First-principles data

Task: estimate the DFT-LDA result for beta-HgS (F-43m).
Answer: G_Hill 15.89 GPa, VRH-averaged elastic modulus E 44.18 GPa, elastic stiffness coefficient c11 77.99 GPa, elastic stiffness coefficient c12 61.49 GPa, elastic stiffness coefficient c44 24.60 GPa and Poisson's ratio (Voigt–Reuss–Hill average) 0.390
Experimentally, it has a C11 of 81.3 GPa (cubic), a C12 of 62.2 GPa (β, 300 K) and a C44 of 26.4 GPa (β, 300 K).